| compound | symmetry | system | functional | remark | result |
|---|---|---|---|---|---|
| LaRhZn11 | P-1, triclinic | neutral Zn-site vacancy (next to 2 Rh and 8 Zn), 26-atom supercell, elemental reference states | PET-MAD-S 1.6 (machine-learned potential) | - | defect formation energy 1.29 eV |
| AgGa4Al3 | P-1, triclinic | neutral Al-site vacancy (10-fold site), 32 atoms/cell | rVV10 | - | DOS near E_F (about ±0.4 eV) 0.383 states/eV per atom |
| CaYS2 | P4/mmm | (110) surface, 8.3 Å film | r2SCAN | doubtful | workfunction 1.97 eV |
| MgTi3Co4 | R-3m | - | PBEsol+DMFT | - | long-time d-shell moment in the paramagnet (maximum over sites) 0.374 Bohr magnetons; maximum instantaneous local moment of a d shell 1.626 Bohr magnetons |
| Ca2Ni3AgSb4 | P-4m2 | Au substituting for Ag, 1 in 4 | HISS | - | DOS near E_F (about ±0.4 eV) 0.336 states/eV per atom |
| (101) Co3PdNi2 surface | P4/mmm, tetragonal | slab thickness = 9.8 Å | HSE06 | doubtful: it includes the strain energy of another functional's geometry | surface energy per unit area 1.49 J/m2 |
| HfZrO | P2_1/c, monoclinic | substitutional Ti on the Zr site, 1/8 substitution | r2SCAN | - | lattice parameter along the a axis 5.527 angstrom; length of lattice vector b 5.134 angstrom; cell length c 6.490 angstrom; average distance from the impurity site to the 3 nearest atoms 2.228 angstrom; change in average atomic volume -1.419 % |
| (001) NbNi2 surface | I4/mmm, tetragonal | slab thickness = 7.8 Å | r²SCAN+rVV10 | doubtful: it includes the strain energy of another functional's geometry | surface energy per unit area 2.90 J/m2 |
| Pb4SnTe5 | Immm | - | PBEsol | - | mean atomic volume 33.0 Å3/atom |
| Fe4Co | Fmmm, orthorhombic | - | r2SCAN | - | DOS near E_F (about ±0.2 eV) 0.495 states/eV per atom; near-E_F spin polarization -48.93 %; maximum site-projected spin moment 2.803 Bohr magnetons |
| NaLiSn2Br6 | R3, rhombohedral | substitutional Ga on the Sn site (site 1 of 2), 1/6 substitution | r²SCAN+D3(BJ)-ATM | - | computed width of the largest electronic gap close to E_F 1.604 eV; computed electronic gap between occupied and empty levels 0.421 eV |
| Ru7Rh2Pt | P-6m2 | - | PET-OMAD-S (machine-learned potential) | - | modulus of rigidity (Hill average) 159.9 GPa; E_Hill 409.5 GPa; elastic modulus C11 549.2 GPa; elastic modulus C12 182.0 GPa; elastic modulus C13 194.9 GPa; elastic modulus C33 555.5 GPa |
| Hf2MoPt | Fm-3m | Zr substituting for Hf, 6.25% Zr | PBEsol | - | DOS near E_F (about ±0.4 eV) 0.415 states/eV per atom |
| Be2CdSe3 | Fdd2 | (010) surface, 11.6 Å film | HSE06 | - | computed band-gap energy 3.35 eV |
| (11-20) Mn4NiAuN2 surface | P-6m2, hexagonal | slab thickness = 4.2 Å | r2SCAN | - | DOS near E_F (about ±0.2 eV) 0.346 states/eV per atom; near-E_F spin polarization -7.60 %; maximum site-projected spin moment 3.813 Bohr magnetons |
| (11-20) Ti4AuInC2 surface | P-6m2, hexagonal | slab thickness = 7.7 Å | r²SCAN+SOC | doubtful: it includes the strain energy of another functional's geometry | surface energy per unit area 2.18 J/m2 |
| CaIn5O8 | F-43m | Pb substituting for In (4-fold site), 1 in 20 | r2SCAN | - | DOS near E_F (about ±0.4 eV) 0.075 states/eV per atom |
| (10-11) Y4Ir2Pd surface | R-3m, rhombohedral | slab thickness = 8.2 Å | r2SCAN | - | workfunction 2.74 eV |
| PtIn6 | P4/mmm, tetragonal | substitutional Fe on the Pt site, 1/4 substitution | HSE06 | - | DOS near E_F (about ±0.4 eV) 0.421 states/eV per atom; near-E_F spin polarization -0.81 %; M_tot per cell 3.2 Bohr magnetons; maximum site-projected spin moment 3.251 Bohr magnetons |
| CaLa2SnN | P2/m, monoclinic | substitutional S on the N site, 1/6 substitution | r²SCAN+D3(BJ)-ATM | - | DOS near E_F (about ±0.4 eV) 0.532 states/eV per atom |
| (010) Zr2NiCu surface | P2_1/m, monoclinic | slab thickness = 8.3 Å | HSEsol+SOC | doubtful: it includes the strain energy of another functional's geometry | surface energy per unit area 2.08 J/m2 |
| (100) Ga2Al3P5 surface | C2, monoclinic | slab thickness = 8.6 Å | HSE03 | - | IP 5.53 eV |
| (11-20) V4InGaC2 surface | P-6m2, hexagonal | slab thickness = 5.9 Å | r2SCAN | - | workfunction 3.95 eV |
| K2Pb2AsSb | P3m1, trigonal | - | PBEsol | - | incompressibility 21 GPa |